Computed values

| Compound | Space group | Case | Functional | Result |
|---|---|---|---|---|
| CuCrO4 | P-1 | (04-1) surface | r2SCAN+U+rVV10 | surface energy 0.5 J/m² |
| triclinic B₂TeO₆ | #2 | - | r2SCAN+rVV10 | magnetization M 0.0 μB/atom |
| (100) triclinic Hf₅W₃O₁₉ surface | #2 | - | the study of adsorption in HSE06+D4 (starting from r2SCAN's structures) | HSE06-D4 adsorption energy of H₂O -1.25 eV; HSE06-D4 adsorption energy of NH₃ -1.58 eV; HSE06+D4 adsorption energy difference (H₂O minus NH₃) 0.33 eV |
| (11-23) rhombohedral Mg₂Ni₃Pt surface | #166 | - | r2SCAN | surface energy 1.7 J/m² |
| tetragonal ZrOSe | #129 | - | r2SCAN | bulk modulus K 149 GPa |
| trigonal Hf₂TaGaC₂ | #164 | - | r2SCAN | ρ 12.21 g/cm3; energy above the convex hull of competing phases 40 meV atom⁻¹; cohesive energy per atom 7.28 eV/atom; DOS at EF 0.23 per eV per atom |
| rhombohedral YbSn₂P₂ | #166 | - | r2SCAN+rVV10 | ΔHf -0.6 eV/atom |
| tetragonal ordered Rb₀.₅K₀.₅Sn | #142 | - | HSE06 | calculated band gap 1.3 eV |
| rhombohedral SnNb₂S₄ | #166 | - | r2SCAN+rVV10 | shear modulus G 30 GPa; tensile modulus 77 GPa |
| monoclinic NaCa₃Mn₈O₁₆ | #6 | - | r2SCAN+U | magnetization M 0.0 μB/atom |
| rhombohedral Hf₂Ta₅Ge₂C₆ | #166 | - | r2SCAN+rVV10 | magnetization M 0.0 μB/atom |
| monoclinic Ag₂Ni₃O₆ | #12 | - | r2SCAN+U | ΔHf -0.7 eV/atom |
| Pt3Se2S4 | P3m1 | - | HSE06 | calculated band gap 0.8 eV |
| cubic Li₂RuAl | #216 | - | r2SCAN | magnetization M 0.0 μB/atom |
| (100) tetragonal zirconium germanate surface | #141 | - | r2SCAN | ionization potential (IP) 7.6 eV |
| PbS | Cmcm | interstitial H | r2SCAN+rVV10, against HSE06's band edges | donor ionization energy 0.13 eV; acceptor CTL w.r.t. VBM 1.48 eV; energy separation between the deepest defect level and the nearest band edge 0.13 eV; E_f(H_i⁺, EF = E_VBM) 0.38 eV |